{"compound": "Si(100)-(2×1), with one OH and one H on each dimer, and every OH on the same side of the row", "system": "reaction O-H* + InMe3 → O-InMe2* + CH4 (first ligand exchange), 1.18 nm² cell", "method": "r2SCAN+rVV10", "change in zero-point energy from the adsorbed initial state to the transition state [eV]": -0.13, "ZPE correction to the TS energy (relative to separated reactants) [eV]": -0.06, "ZPE correction to E_ads (before reaction) [eV]": 0.07, "ΔZPE (separated reactants → separated products) [eV]": 0.04}